Relaxed structures from a DFT study of Fe on Ti's site in TiO2 (P42/mnm)

They can include metastable forms and reference structures, such as a clean host or a free molecule. Learned potentials proposed many of the starting structures, and made any amorphous part.

A periodic cell (FeO96Ti47, charge -2, net moment 4 μB), relaxed in HSE06:
144
Lattice="0 9.1924 8.8595 9.1924 0 -8.8595 0 9.1924 -8.8595" pbc="T T T"
O 7.779 7.779 -14.764
Ti 9.158 9.184 -14.828
O 8.304 5.493 -13.294
O 5.494 8.305 -13.294
O 8.296 10.085 -13.261
Ti 9.166 9.211 -11.867
Ti 9.163 4.549 -11.817
O 7.788 7.785 -11.8
Ti 4.567 9.145 -11.815
O 6 10.602 -11.805
O 7.781 12.383 -11.806
Ti 6.935 11.437 -10.361
O 8.302 5.491 -10.33
Ti 6.925 6.935 -10.348
O 5.491 8.3 -10.333
O 3.702 10.078 -10.339
O 8.297 10.09 -10.332
O 5.487 12.895 -10.335
O 8.305 14.681 -10.339
O 7.786 3.187 -8.86
Ti 4.676 4.622 -8.856
O 6.003 6.001 -8.859
O 3.183 7.79 -8.86
O 7.786 7.786 -8.86
Fe 0.004 9.191 -8.86
Ti 4.611 9.231 -8.861
O 5.993 10.591 -8.86
O 7.792 12.391 -8.86
Ti 4.658 13.751 -8.858
Ti 9.138 13.759 -8.86
Ti 6.92 2.268 -7.402
O 5.483 3.714 -7.378
O 3.711 5.485 -7.375
O 8.302 5.491 -7.388
Ti 2.255 6.933 -7.405
Ti 6.919 6.931 -7.372
O 5.491 8.3 -7.386
O 3.702 10.077 -7.379
O 8.298 10.09 -7.388
Ti 6.939 11.435 -7.361
Ti 2.278 11.484 -7.401
O 5.487 12.894 -7.384
O 8.305 14.681 -7.38
Ti 6.897 16.106 -7.401
O 8.238 0.956 -7.249
O 0.952 8.241 -7.242
O 5.966 1.42 -5.888
O 3.189 3.191 -5.908
O 7.772 3.227 -5.885
Ti 4.556 4.625 -5.935
Ti 9.163 4.55 -5.903
O 1.418 5.967 -5.885
O 6.003 6.004 -5.904
O 3.226 7.774 -5.883
O 7.788 7.785 -5.919
Ti 4.568 9.147 -5.905
O 1.411 10.603 -5.901
O 6 10.601 -5.914
O 3.195 12.387 -5.898
O 7.782 12.382 -5.914
Ti 4.548 13.759 -5.909
O 5.998 15.189 -5.896
Ti 9.169 9.201 -5.85
O 8.297 10.086 -4.459
Ti 6.858 11.548 -4.463
Ti 6.863 16.032 -4.455
Ti 6.851 2.362 -4.399
O 5.49 3.701 -4.423
O 3.702 5.488 -4.426
O 8.304 5.494 -4.425
Ti 6.865 6.84 -4.407
Ti 2.288 6.927 -4.399
O 0.9 8.29 -4.401
O 5.495 8.305 -4.425
O 3.696 10.078 -4.433
Ti 2.283 11.447 -4.43
O 0.885 12.888 -4.434
O 5.49 12.893 -4.438
O 3.702 14.679 -4.434
O 3.195 3.195 -2.963
O 5.998 5.996 -2.964
O 7.779 7.779 -2.955
Ti 4.653 9.233 -2.955
O 1.409 10.599 -2.95
O 5.966 10.612 -2.972
O 3.189 12.383 -2.953
O 7.773 12.418 -2.975
Ti 0.055 13.828 -2.954
O 1.418 15.159 -2.975
O 6.002 15.196 -2.956
O 3.226 16.967 -2.977
Ti 4.55 4.583 -2.944
O 1.41 5.999 -2.945
O 3.191 7.78 -2.946
Ti 9.165 9.19 -2.89
Ti 4.561 13.82 -2.92
O 8.237 10.147 -1.611
O 0.952 17.433 -1.618
O 0.885 3.699 -1.482
O 3.701 5.489 -1.481
Ti 2.303 6.877 -1.5
Ti 6.906 6.918 -1.46
O 0.905 8.292 -1.459
O 5.492 8.306 -1.481
O 3.705 10.086 -1.471
Ti 2.321 11.526 -1.47
Ti 6.918 11.46 -1.458
O 0.895 12.897 -1.473
O 5.483 12.906 -1.482
O 3.711 14.678 -1.485
Ti 2.255 16.123 -1.455
Ti 2.286 2.299 -1.446
O 1.445 1.445 0
O 3.2 3.2 0
Ti 0.007 4.641 -0.001
O 1.406 5.984 0
O 5.99 5.99 0
O 7.748 7.748 0
O 3.207 7.785 0
Ti 0.097 9.173 0.003
Ti 4.539 9.169 -0.001
O 1.407 10.598 0
O 6.008 10.6 0
O 3.187 12.379 0
O 1.403 15.205 0
O 0.885 3.698 1.483
O 3.701 5.488 1.48
Ti 2.313 6.87 1.499
O 0.904 8.292 1.459
O 5.492 8.305 1.482
O 3.704 10.085 1.472
Ti 2.311 11.518 1.486
O 0.895 12.896 1.473
O 1.411 5.998 2.945
O 3.192 7.779 2.946
O 1.41 10.6 2.948
Ti 4.65 9.235 2.954
Ti 0.055 13.831 2.953
Ti 2.292 6.92 4.398
O 0.901 8.289 4.4
O 3.697 10.079 4.433
Ti 2.285 11.452 4.446
O 0.886 12.888 4.434
O 1.411 10.603 5.9

A periodic cell (FeO96Ti47, charge -1, net moment 5 μB), relaxed in HSE06:
144
Lattice="0 9.1924 8.8595 9.1924 0 -8.8595 0 9.1924 -8.8595" pbc="T T T"
O 7.782 7.788 -14.759
Ti 9.125 9.186 -14.762
O 5.488 8.303 -13.29
O 8.304 10.085 -13.278
Ti 9.172 4.547 -11.809
O 7.786 7.785 -11.807
Ti 4.569 9.144 -11.817
O 6.005 10.601 -11.809
O 7.79 12.386 -11.81
Ti 6.931 6.945 -10.356
O 8.303 5.492 -10.334
O 5.488 8.3 -10.336
O 3.703 10.084 -10.337
O 8.297 10.086 -10.333
Ti 6.899 11.417 -10.343
O 5.488 12.898 -10.336
O 8.301 14.681 -10.338
Fe 9.19 0.001 -8.859
O 7.789 3.185 -8.86
O 6.001 6.003 -8.854
O 3.184 7.795 -8.859
O 7.789 7.787 -8.862
Ti 4.548 9.172 -8.859
O 6.001 10.596 -8.86
O 7.79 12.387 -8.857
Ti 4.638 13.742 -8.861
Ti 9.125 13.761 -8.857
O 5.995 15.188 -8.855
Ti 6.969 2.328 -7.384
O 5.485 3.709 -7.38
O 3.702 5.482 -7.379
O 8.302 5.491 -7.386
Ti 2.212 6.931 -7.387
Ti 6.851 6.858 -7.398
O 5.485 8.296 -7.385
O 3.701 10.079 -7.382
O 8.292 10.083 -7.385
Ti 2.242 11.447 -7.381
Ti 6.914 11.423 -7.378
O 5.483 12.893 -7.382
O 8.298 14.678 -7.38
Ti 6.843 16.08 -7.41
O 8.279 0.92 -7.328
O 0.908 8.278 -7.33
Ti 4.547 4.613 -5.951
O 5.99 1.412 -5.895
O 3.189 3.192 -5.903
O 7.781 3.206 -5.898
O 1.407 5.994 -5.895
O 6.001 6.003 -5.907
O 3.201 7.785 -5.898
O 7.789 7.785 -5.906
Ti 4.551 9.126 -5.908
Ti 9.169 9.17 -5.882
O 1.41 10.602 -5.903
O 6.003 10.599 -5.908
O 3.195 12.387 -5.897
O 7.789 12.385 -5.91
Ti 4.562 13.76 -5.912
Ti 9.156 13.754 -5.909
O 5.999 15.192 -5.9
O 3.705 0.896 -4.427
Ti 2.339 2.324 -4.41
Ti 6.85 2.356 -4.417
O 0.891 3.703 -4.427
O 5.494 3.703 -4.423
O 3.699 5.49 -4.427
O 8.301 5.493 -4.428
Ti 2.253 6.857 -4.422
Ti 6.935 6.881 -4.437
O 0.892 8.296 -4.417
O 5.489 8.301 -4.427
O 3.7 10.084 -4.431
O 8.302 10.081 -4.441
Ti 2.337 11.47 -4.426
Ti 6.816 11.499 -4.436
O 0.891 12.896 -4.431
O 5.49 12.891 -4.434
O 3.7 14.686 -4.432
O 8.297 14.681 -4.431
Ti 2.314 16.064 -4.435
Ti 6.899 16.058 -4.45
O 3.192 3.193 -2.958
Ti 4.641 4.652 -2.956
O 5.998 5.998 -2.96
O 7.783 7.782 -2.956
Ti 0.038 9.23 -2.975
Ti 4.611 9.158 -2.952
O 1.407 10.597 -2.951
O 5.991 10.604 -2.962
O 3.19 12.382 -2.953
O 7.785 12.395 -2.961
Ti 0.007 13.756 -2.954
O 1.41 15.184 -2.963
O 6.001 15.195 -2.956
O 3.202 16.979 -2.963
O 1.409 6.003 -2.949
O 3.195 7.789 -2.948
Ti 4.61 13.833 -2.906
O 0.893 3.706 -1.481
O 3.706 5.496 -1.48
Ti 2.342 6.881 -1.485
Ti 6.945 6.942 -1.476
O 0.9 8.301 -1.469
O 5.492 8.306 -1.481
O 3.706 10.089 -1.472
O 8.279 10.109 -1.529
Ti 2.329 11.529 -1.464
Ti 6.947 11.452 -1.474
O 0.893 12.896 -1.477
O 5.487 12.905 -1.479
O 3.708 14.679 -1.481
Ti 2.215 16.108 -1.471
O 0.91 17.47 -1.529
Ti 2.326 2.327 -1.45
O 1.426 1.43 0
O 3.197 3.199 -0.004
Ti 0.036 4.672 -0.003
O 1.408 5.997 -0.003
O 3.198 7.786 0.001
O 7.762 7.767 0.001
Ti 0.041 9.144 -0.002
Ti 4.61 9.259 -0.001
O 1.404 10.598 0.002
O 6.005 10.596 -0.001
O 3.19 12.384 -0.005
Ti 4.604 13.772 -0.003
O 1.4 15.203 -0.001
O 0.892 3.706 1.481
O 3.704 5.493 1.482
Ti 2.373 6.924 1.483
O 0.898 8.298 1.469
O 5.49 8.304 1.481
O 3.705 10.089 1.474
Ti 2.238 11.46 1.495
O 0.889 12.894 1.477
O 1.405 10.599 2.946
Ti 0.043 4.61 2.952
O 1.405 5.999 2.954
O 3.19 7.786 2.951
Ti 4.65 9.243 2.958
O 0.895 8.301 4.42
Ti 0.043 9.251 5.894
O 1.408 10.601 5.902

A periodic cell (FeO96Ti47, net moment 4 μB), relaxed in HSE06:
144
Lattice="0 9.1924 8.8595 9.1924 0 -8.8595 0 9.1924 -8.8595" pbc="T T T"
O 7.783 7.787 -14.772
Ti 6.927 6.948 -13.307
O 8.3 10.084 -13.307
O 7.789 7.788 -11.82
Ti 4.571 9.14 -11.807
Ti 9.156 9.226 -11.826
O 6.006 10.597 -11.822
O 7.788 12.379 -11.816
Ti 9.164 13.729 -11.808
O 8.299 5.488 -10.337
Ti 6.879 6.83 -10.343
O 5.488 8.298 -10.338
O 3.717 10.094 -10.338
O 8.297 10.079 -10.343
Ti 6.864 11.529 -10.339
O 5.492 12.894 -10.343
O 8.294 14.67 -10.338
O 7.785 3.193 -8.86
O 6.007 6.004 -8.86
O 3.194 7.784 -8.86
O 7.79 7.789 -8.86
Ti 9.117 9.14 -8.86
Ti 4.654 9.218 -8.854
O 6.005 10.595 -8.862
O 7.785 12.377 -8.86
O 8.325 0.87 -7.453
O 0.867 8.327 -7.453
Ti 6.904 2.357 -7.397
O 5.493 3.696 -7.388
O 3.698 5.491 -7.39
O 8.3 5.489 -7.381
Ti 2.372 6.884 -7.39
Ti 6.835 6.864 -7.383
O 5.49 8.298 -7.385
O 3.719 10.095 -7.381
O 8.298 10.082 -7.379
Ti 2.283 11.513 -7.409
Ti 6.953 11.501 -7.375
O 5.493 12.896 -7.376
O 8.295 14.671 -7.381
Ti 6.882 16.111 -7.402
Ti 0.055 9.233 -5.958
O 6.015 1.392 -5.918
O 3.188 3.19 -5.908
O 7.801 3.175 -5.926
Ti 4.613 4.593 -5.867
Ti 9.158 4.607 -5.903
O 1.393 6.016 -5.919
O 5.997 5.999 -5.916
O 3.174 7.801 -5.925
O 7.789 7.789 -5.899
Ti 4.559 9.225 -5.904
O 1.401 10.596 -5.92
O 6.009 10.593 -5.896
O 3.197 12.39 -5.889
O 7.791 12.377 -5.903
Ti 4.667 13.795 -5.92
Ti 9.144 13.811 -5.902
O 5.994 15.186 -5.894
O 0.889 8.302 -4.453
Ti 6.844 2.24 -4.44
Ti 2.344 2.36 -4.422
O 0.895 3.705 -4.428
O 5.492 3.7 -4.447
O 3.704 5.49 -4.443
O 8.296 5.483 -4.434
Ti 2.215 6.891 -4.44
Ti 6.929 6.944 -4.417
O 5.486 8.296 -4.429
O 3.706 10.086 -4.432
O 8.303 10.081 -4.407
Ti 6.896 11.403 -4.415
Ti 2.345 11.553 -4.441
O 0.894 12.896 -4.427
O 5.491 12.896 -4.417
O 3.7 14.684 -4.412
O 8.296 14.677 -4.431
Ti 2.244 16.031 -4.414
O 5.485 17.488 -4.426
O 3.196 3.197 -2.97
O 1.401 6.009 -2.963
O 5.993 5.994 -2.966
O 3.185 7.791 -2.958
O 1.4 10.591 -2.951
O 3.19 12.379 -2.951
Ti 4.604 13.802 -2.996
Ti 0.01 4.553 -2.948
Ti 4.603 4.671 -2.944
O 7.786 7.782 -2.948
Ti 4.594 9.137 -2.949
O 6.018 10.584 -2.941
O 7.802 12.366 -2.935
O 1.394 15.208 -2.941
O 5.999 15.189 -2.944
O 3.176 16.992 -2.935
Ti 2.334 2.279 -1.455
O 0.903 3.718 -1.479
O 3.704 5.492 -1.483
Ti 6.933 6.873 -1.463
Ti 2.275 6.953 -1.48
O 0.89 8.297 -1.481
O 5.478 8.294 -1.478
O 3.698 10.08 -1.477
Ti 2.275 11.417 -1.492
Ti 6.872 11.547 -1.466
O 0.888 12.89 -1.478
O 5.493 12.888 -1.47
O 3.695 14.682 -1.47
Ti 2.335 16.059 -1.455
O 8.328 10.059 -1.407
O 0.869 17.516 -1.408
O 1.458 1.456 0
O 3.211 3.21 -0.001
Ti 0.056 4.645 0.002
Ti 4.593 4.617 0.001
O 1.403 6.006 -0.002
O 5.984 5.983 0
O 7.74 7.738 -0.001
O 3.183 7.785 0.001
Ti 4.639 9.224 0.001
Fe 9.19 9.191 -0.001
O 1.405 10.595 0
O 5.994 10.596 -0.001
O 3.194 12.383 -0.001
Ti 4.518 13.708 0
Ti 0.042 13.797 0.006
O 1.405 15.185 -0.001
O 0.904 3.718 1.475
O 3.704 5.492 1.482
Ti 2.346 6.919 1.486
O 0.89 8.297 1.485
O 5.48 8.294 1.475
O 3.7 10.081 1.478
Ti 2.231 11.452 1.489
O 0.89 12.89 1.474
O 1.404 6.005 2.964
O 3.188 7.788 2.955
Ti 0.027 9.154 2.966
Ti 4.554 9.199 2.956
O 1.4 10.593 2.951
O 0.892 8.3 4.447
O 3.705 10.085 4.426
O 1.404 10.592 5.918
Ti 0.052 9.241 5.958

A periodic cell (FeO96Ti47, charge +1, net moment 3 μB), relaxed in HSE06:
144
Lattice="0 9.1924 8.8595 9.1924 0 -8.8595 0 9.1924 -8.8595" pbc="T T T"
O 7.818 7.824 -14.768
O 8.332 10.066 -13.37
Ti 6.972 6.972 -13.288
O 5.492 8.299 -13.291
O 7.797 7.793 -11.823
Ti 4.628 9.14 -11.822
O 6.018 10.586 -11.83
O 7.796 12.372 -11.818
O 8.303 10.082 -10.362
Ti 6.922 11.536 -10.36
O 8.294 5.491 -10.336
Ti 6.934 6.838 -10.328
O 5.485 8.3 -10.339
O 3.705 10.091 -10.34
O 5.487 12.896 -10.339
O 8.295 14.684 -10.334
O 7.794 3.174 -8.852
O 6.002 6.002 -8.865
O 3.172 7.796 -8.851
O 7.787 7.789 -8.867
Ti 9.162 9.147 -8.875
Ti 4.653 9.233 -8.871
O 6.001 10.594 -8.862
O 7.781 12.378 -8.865
Ti 4.657 13.835 -8.85
O 7.795 16.99 -8.852
Ti 6.859 2.371 -7.374
O 5.492 3.699 -7.383
O 3.701 5.492 -7.386
O 8.296 5.485 -7.386
Ti 2.384 6.852 -7.376
Ti 6.821 6.888 -7.387
O 5.486 8.294 -7.391
O 3.701 10.087 -7.383
O 8.297 10.081 -7.392
Ti 6.933 11.492 -7.401
Ti 2.343 11.563 -7.431
O 5.487 12.902 -7.384
O 8.298 14.688 -7.38
Ti 6.948 16.181 -7.4
O 8.344 0.869 -7.299
O 0.864 8.349 -7.292
O 5.994 1.413 -5.908
O 3.187 3.192 -5.91
O 7.778 3.2 -5.907
Ti 4.559 4.545 -5.872
Ti 9.149 4.604 -5.923
O 1.411 5.995 -5.909
O 5.996 6.001 -5.909
O 3.199 7.779 -5.908
O 7.783 7.786 -5.908
Ti 9.151 9.13 -5.923
Ti 4.543 9.22 -5.909
Fe 0.08 9.263 -5.937
O 1.319 10.515 -5.913
O 6 10.594 -5.906
O 3.136 12.332 -5.908
O 7.784 12.381 -5.912
Ti 9.116 13.79 -5.909
Ti 4.706 13.88 -5.913
O 6.011 15.206 -5.907
Ti 6.841 2.256 -4.461
Ti 2.239 6.864 -4.465
O 0.872 8.334 -4.52
O 5.482 3.698 -4.437
O 3.697 5.483 -4.433
O 8.29 5.488 -4.433
Ti 6.882 6.844 -4.439
O 5.484 8.294 -4.426
O 3.7 10.082 -4.435
O 8.295 10.077 -4.426
Ti 6.832 11.451 -4.433
Ti 2.357 11.553 -4.383
O 0.89 12.892 -4.428
O 5.485 12.897 -4.436
O 3.702 14.679 -4.434
O 8.299 14.686 -4.439
Ti 2.25 16.026 -4.433
O 3.189 3.188 -2.956
Ti 0.038 4.549 -2.966
O 1.391 6.021 -2.972
O 3.177 7.799 -2.96
O 7.789 7.787 -2.95
Ti 4.633 9.139 -2.969
Ti 9.146 9.171 -2.987
Ti 0.015 9.256 -2.974
O 6.002 10.596 -2.953
O 3.183 12.373 -2.961
Ti 0.03 13.739 -2.957
Ti 4.64 13.859 -2.964
O 1.401 15.197 -2.953
O 6.004 15.196 -2.958
Ti 4.538 4.582 -2.932
O 6.004 6.001 -2.95
O 1.399 10.588 -2.949
O 7.786 12.381 -2.947
O 3.187 16.98 -2.947
Ti 2.321 2.247 -1.505
O 0.896 3.709 -1.484
O 3.701 5.489 -1.483
Ti 2.319 6.949 -1.503
Ti 6.91 6.857 -1.499
O 0.889 8.305 -1.499
O 5.489 8.297 -1.479
O 3.705 10.092 -1.469
O 8.302 10.086 -1.46
Ti 2.326 11.426 -1.451
Ti 6.946 11.522 -1.48
O 0.894 12.905 -1.475
O 5.486 12.897 -1.476
O 3.705 14.677 -1.477
Ti 2.299 16.166 -1.478
O 0.891 17.497 -1.456
Ti 0.028 0.05 -0.002
O 1.397 1.398 -0.006
O 3.181 3.185 0.003
Ti 0.054 4.635 0.001
O 1.401 6.002 -0.003
O 6.003 6.006 0.001
O 3.184 7.782 -0.006
Ti 4.651 9.239 0.001
O 1.402 10.597 -0.005
O 6.019 10.584 0.015
O 3.19 12.384 0.002
Ti 0.048 13.842 -0.012
Ti 4.557 13.752 -0.047
O 1.39 15.213 0.017
O 0.891 3.705 1.475
O 3.706 5.49 1.476
Ti 2.327 6.899 1.454
O 0.885 8.298 1.467
O 5.493 8.302 1.478
O 3.7 10.079 1.473
Ti 2.225 11.5 1.482
O 0.888 12.891 1.471
O 3.186 7.786 2.948
Ti 4.522 9.18 2.936
O 1.4 6.001 2.955
O 1.401 10.598 2.951
O 0.882 8.297 4.431
O 3.692 10.08 4.426
Ti 2.278 11.442 4.417
O 0.885 12.889 4.431
O 1.403 10.592 5.907

A periodic cell (FeO96Ti47, charge +1, net moment 3 μB), relaxed in HSE06:
144
Lattice="0 9.1924 8.8595 9.1924 0 -8.8595 0 9.1924 -8.8595" pbc="T T T"
O 7.786 7.787 -14.772
Ti 6.924 6.938 -13.308
O 8.3 10.084 -13.308
O 7.791 7.789 -11.819
Ti 4.573 9.154 -11.809
Ti 9.161 9.219 -11.828
O 6.007 10.596 -11.822
O 7.79 12.38 -11.818
Ti 9.165 13.744 -11.81
O 8.299 5.49 -10.338
Ti 6.876 6.841 -10.343
O 5.491 8.297 -10.338
O 3.717 10.094 -10.338
O 8.298 10.081 -10.344
Ti 6.873 11.52 -10.341
O 5.494 12.893 -10.343
O 8.295 14.671 -10.338
O 7.787 3.194 -8.86
O 6.006 6.003 -8.861
O 3.197 7.785 -8.86
O 7.792 7.79 -8.861
Ti 9.128 9.146 -8.86
Ti 4.646 9.217 -8.858
O 6.006 10.594 -8.862
O 7.788 12.378 -8.86
O 8.326 0.87 -7.453
O 0.87 8.327 -7.453
Ti 6.896 2.352 -7.399
O 5.495 3.696 -7.389
O 3.699 5.493 -7.39
O 8.3 5.49 -7.382
Ti 2.365 6.884 -7.393
Ti 6.845 6.865 -7.382
O 5.492 8.297 -7.384
O 3.719 10.095 -7.382
O 8.299 10.084 -7.379
Ti 2.291 11.505 -7.408
Ti 6.945 11.501 -7.376
O 5.496 12.895 -7.377
O 8.296 14.671 -7.382
Ti 6.89 16.105 -7.403
Ti 0.045 9.23 -5.961
O 6.015 1.392 -5.919
O 3.191 3.191 -5.909
O 7.802 3.176 -5.925
Ti 4.607 4.595 -5.868
Ti 9.17 4.599 -5.906
O 1.393 6.015 -5.92
O 5.999 5.998 -5.915
O 3.176 7.801 -5.924
O 7.792 7.79 -5.901
Ti 4.573 9.219 -5.906
O 1.403 10.596 -5.918
O 6.009 10.593 -5.898
O 3.199 12.39 -5.89
O 7.793 12.378 -5.903
Ti 4.657 13.796 -5.919
Ti 9.158 13.806 -5.905
O 5.995 15.185 -5.894
O 0.892 8.301 -4.452
O 3.706 0.894 -4.433
Ti 6.854 2.249 -4.442
Ti 2.34 2.349 -4.42
O 0.897 3.705 -4.43
O 5.493 3.699 -4.446
O 3.704 5.491 -4.443
O 8.297 5.485 -4.433
Ti 2.227 6.898 -4.442
Ti 6.926 6.933 -4.416
O 5.488 8.295 -4.43
O 3.707 10.088 -4.431
O 8.303 10.082 -4.409
Ti 6.903 11.414 -4.416
Ti 2.34 11.543 -4.443
O 0.897 12.896 -4.429
O 5.493 12.894 -4.418
O 3.701 14.684 -4.414
O 8.298 14.679 -4.431
Ti 2.252 16.043 -4.416
O 5.488 17.487 -4.428
O 3.199 3.198 -2.971
Ti 0.007 4.563 -2.951
O 1.402 6.008 -2.963
O 5.994 5.993 -2.968
O 3.187 7.791 -2.959
Ti 4.593 9.148 -2.952
O 1.401 10.591 -2.953
O 3.192 12.381 -2.951
Ti 4.605 13.796 -2.996
Ti 4.603 4.659 -2.944
O 7.789 7.784 -2.949
O 6.019 10.584 -2.941
O 7.803 12.367 -2.937
O 1.395 15.207 -2.941
O 6 15.189 -2.946
O 3.178 16.992 -2.937
Ti 2.322 2.285 -1.456
O 0.904 3.717 -1.479
O 3.704 5.493 -1.483
Ti 2.277 6.941 -1.482
Ti 6.924 6.883 -1.462
O 0.893 8.296 -1.482
O 5.48 8.294 -1.479
O 3.699 10.082 -1.478
Ti 2.274 11.43 -1.493
Ti 6.871 11.539 -1.465
O 0.891 12.889 -1.478
O 5.495 12.888 -1.471
O 3.697 14.684 -1.471
Ti 2.337 16.056 -1.458
O 8.329 10.06 -1.408
O 0.871 17.516 -1.408
O 1.459 1.456 -0.001
O 3.213 3.21 -0.001
Ti 0.046 4.636 0.001
Ti 4.595 4.612 -0.001
O 1.404 6.005 -0.002
O 5.985 5.983 -0.001
O 7.741 7.738 -0.001
O 3.186 7.787 0
Ti 4.628 9.216 0
O 1.405 10.594 -0.001
O 5.995 10.596 -0.002
O 3.196 12.385 -0.001
Ti 4.528 13.717 0
Ti 0.035 13.797 0.002
O 1.406 15.185 -0.001
O 0.905 3.717 1.476
O 3.704 5.493 1.482
Ti 2.337 6.913 1.484
O 0.892 8.297 1.483
O 5.482 8.294 1.476
O 3.7 10.082 1.477
Ti 2.243 11.454 1.488
O 0.892 12.889 1.475
O 1.404 6.005 2.962
O 3.189 7.789 2.956
Ti 0.022 9.159 2.966
Ti 4.567 9.191 2.953
O 1.401 10.592 2.951
O 0.893 8.299 4.448
O 1.405 10.593 5.916
Ti 0.046 9.23 5.959
Fe 0 9.192 8.858

A periodic cell (FeO96Ti47, net moment 4 μB), relaxed in HSE06:
144
Lattice="0 9.1924 8.8595 9.1924 0 -8.8595 0 9.1924 -8.8595" pbc="T T T"
O 7.738 7.74 -14.766
O 8.325 10.059 -13.359
Ti 6.916 6.902 -13.301
O 7.787 7.783 -11.82
Ti 4.606 9.138 -11.82
O 6.018 10.586 -11.83
O 7.802 12.368 -11.826
O 8.306 10.086 -10.361
Ti 6.96 11.481 -10.359
O 5.494 12.898 -10.351
O 8.3 5.49 -10.334
Ti 6.952 6.913 -10.349
O 5.488 8.3 -10.337
O 3.709 10.092 -10.336
O 8.3 14.683 -10.336
O 5.999 6.001 -8.853
O 7.792 7.791 -8.868
Ti 4.633 9.252 -8.868
O 6.009 10.594 -8.868
O 7.79 12.374 -8.868
O 7.785 16.98 -8.855
O 7.798 3.174 -8.846
O 3.171 7.8 -8.845
Ti 0.041 9.246 -8.803
O 1.402 10.598 -8.849
Ti 4.664 13.79 -8.848
Ti 6.878 2.366 -7.373
O 5.493 3.698 -7.378
O 3.697 5.494 -7.379
O 8.3 5.489 -7.384
Ti 2.362 6.874 -7.379
Ti 6.824 6.874 -7.383
O 5.488 8.299 -7.385
O 3.718 10.095 -7.384
O 8.298 10.083 -7.39
Ti 2.275 11.52 -7.359
Ti 6.962 11.468 -7.398
O 5.492 12.897 -7.391
O 8.295 14.671 -7.385
Ti 6.873 16.117 -7.366
O 8.326 0.87 -7.315
O 0.867 8.329 -7.314
O 5.994 1.407 -5.907
O 3.191 3.193 -5.908
O 7.786 3.197 -5.909
Ti 4.515 4.518 -5.898
Ti 9.153 4.615 -5.915
O 1.405 5.995 -5.907
O 6.004 6.007 -5.908
O 3.195 7.788 -5.909
O 7.789 7.791 -5.907
Ti 9.146 9.116 -5.902
Fe 0 9.191 -5.908
Ti 4.561 9.195 -5.917
O 6.006 10.595 -5.905
O 1.457 10.652 -5.907
O 3.209 12.404 -5.907
O 7.788 12.378 -5.91
Ti 4.623 13.787 -5.907
Ti 9.143 13.771 -5.917
O 5.983 15.177 -5.909
Ti 6.817 2.284 -4.45
Ti 2.269 6.826 -4.455
O 0.869 8.323 -4.501
Ti 2.316 11.498 -4.455
O 5.487 3.694 -4.438
O 3.693 5.488 -4.436
O 8.297 5.488 -4.432
Ti 6.861 6.854 -4.424
O 5.487 8.297 -4.427
O 3.715 10.093 -4.431
O 8.295 10.079 -4.423
Ti 6.831 11.452 -4.432
O 0.901 12.908 -4.427
O 5.49 12.894 -4.426
O 3.702 14.684 -4.424
O 8.292 14.669 -4.432
O 5.477 17.484 -4.428
O 3.19 3.187 -2.957
Ti 0.003 4.556 -2.964
O 1.394 6.017 -2.97
O 6 5.997 -2.963
O 3.178 7.802 -2.965
Ti 0.048 9.249 -2.998
Ti 4.606 9.158 -2.962
O 1.405 10.594 -2.966
Ti 0.023 13.745 -2.961
Ti 4.605 13.859 -2.965
Ti 4.604 4.615 -2.919
O 7.79 7.789 -2.948
Ti 9.156 9.222 -2.942
O 6.006 10.598 -2.949
O 3.199 12.389 -2.938
O 7.789 12.381 -2.943
O 1.402 15.202 -2.949
O 5.994 15.187 -2.94
O 3.185 16.984 -2.944
Ti 2.368 2.334 -1.468
O 0.898 3.711 -1.48
O 3.704 5.496 -1.496
Ti 2.332 6.923 -1.498
Ti 6.954 6.916 -1.456
O 0.895 8.304 -1.497
O 5.489 8.301 -1.48
O 3.71 10.091 -1.475
O 8.303 10.088 -1.46
Ti 2.368 11.523 -1.484
Ti 6.925 11.525 -1.473
O 0.898 12.903 -1.478
O 5.496 12.897 -1.461
O 3.707 14.685 -1.465
Ti 2.273 16.166 -1.472
O 0.893 17.498 -1.456
O 3.2 3.198 -0.018
Ti 0.05 4.647 -0.009
O 1.405 6.005 -0.009
O 5.997 5.994 -0.015
O 3.186 7.785 -0.009
Ti 0.025 9.147 -0.013
Ti 4.643 9.239 -0.009
O 1.403 10.595 -0.001
O 6.015 10.586 0.013
O 3.191 12.384 0.001
Ti 0.027 13.838 -0.006
Ti 4.599 13.795 -0.044
O 1.392 15.209 0.014
O 0.903 3.718 1.473
O 3.705 5.494 1.467
Ti 2.357 6.889 1.462
O 0.889 8.298 1.468
O 5.48 8.294 1.474
O 3.7 10.082 1.475
Ti 2.225 11.458 1.462
O 0.888 12.891 1.474
O 3.186 7.787 2.948
Ti 4.542 9.19 2.946
O 1.404 6.005 2.954
O 1.403 10.597 2.952
Ti 2.233 6.864 4.427
O 0.887 8.295 4.432
O 3.696 10.079 4.427
Ti 2.256 11.438 4.446
O 0.886 12.889 4.432
O 1.401 10.593 5.904
